HfC [I4/mmm], neutral O interstitial (O_i), (001)-oriented, in-plane biaxial strain of -0.8%, supercell size 32 atoms by DFT (PBE) -> largest shift of a host atom 0.199 Å
AlVC2 [P6_3mc], neutral H interstitial (H_i), periodic cell with 32 atoms by DFT (PBEsol) -> largest shift of a host atom 0.175 Å
stishovite (SiO2), neutral F interstitial (F_i), (001)-oriented, in-plane biaxial strain of +1.2%, supercell size 24 atoms by DFT (PBE) -> largest shift of a host atom 0.568 Å
rock-salt PbTe [Fm-3m], neutral Li interstitial (Li_i), periodic cell with 32 atoms by DFT (PBEsol) -> largest shift of a host atom 0.269 Å
Be5Zr [P6/mmm], neutral B interstitial (B_i), periodic cell with 54 atoms by r2SCAN meta-GGA -> largest shift of a host atom 0.720 Å
Na4SnO4 [P-1], neutral Cu interstitial (Cu_i), periodic cell with 36 atoms by DFT (PBEsol) -> largest shift of a host atom 1.260 Å
Hf3ZrO8 [I-42m], neutral vacant O site (Va_O) (next to 2 Hf), periodic cell with 24 atoms by DFT (PBE) -> largest shift of a host atom 0.107 Å
tetragonal SrWO4, neutral W self-interstitial (W_i), periodic cell with 24 atoms by DFT (PBEsol) -> largest shift of a host atom 0.468 Å
zinc-blende GaN [F-43m], neutral H interstitial (H_i), periodic cell with 32 atoms by DFT (PBEsol) -> largest shift of a host atom 0.183 Å
SbSeI [Pnma], neutral I self-interstitial (I_i), periodic cell with 24 atoms by r2SCAN+D3(BJ) -> largest shift of a host atom 1.654 Å
Cu2O [Pn-3m], neutral H interstitial, 24-atom cell by r2SCAN meta-GGA -> largest shift of a host atom 0.152 Å
ZrO2 [P4_2/nmc], neutral vacant O site (Va_O), periodic cell with 24 atoms by r2SCAN meta-GGA -> largest shift of a host atom 0.086 Å
In2Al2PAs3 [R3m], neutral O interstitial (O_i), periodic cell with 32 atoms by DFT-LDA -> largest shift of a host atom 0.431 Å
TaSnS2 [P63/mmc], neutral O interstitial, 32-atom cell by DFT (PBEsol) -> largest shift of a host atom 0.320 Å
SnSi3CGe3 [P1], neutral vacant Si site (Va_Si) (site 3 of 3), periodic cell with 32 atoms by DFT (PBE) -> largest shift of a host atom 0.609 Å
CaSeS [Cc], neutral S vacancy, 24-atom cell by DFT-LDA -> largest shift of a host atom 0.656 Å
geversite (PtSb2), neutral Sb self-interstitial (Sb_i), periodic cell with 48 atoms by r2SCAN meta-GGA -> largest shift of a host atom 1.946 Å
ZrSi2 [Cmcm], neutral B interstitial, 30-atom cell by r2SCAN meta-GGA -> largest shift of a host atom 0.269 Å
Al3PAs2 [P3m1], neutral O interstitial (O_i), periodic cell with 36 atoms by DFT-LDA -> largest shift of a host atom 0.510 Å
Cd2HgS2Se [P3m1], neutral F interstitial (F_i), periodic cell with 24 atoms by DFT (PBE) -> largest shift of a host atom 0.286 Å
Ge3Si3N8 [P-6], neutral Li interstitial (Li_i), periodic cell with 28 atoms by DFT (PBEsol) -> largest shift of a host atom 0.218 Å
Ga2AlN2P [P3m1], neutral O interstitial (O_i), periodic cell with 36 atoms by DFT (PBEsol) -> largest shift of a host atom 0.520 Å
Sb2Te3 [R-3m], neutral Li interstitial (Li_i), periodic cell with 35 atoms by PBE+D3(BJ) -> largest shift of a host atom 0.165 Å
In4GaAlN6 [P3m1], neutral vacant N site (Va_N) (site 4 of 6), periodic cell with 36 atoms by DFT-LDA -> largest shift of a host atom 0.165 Å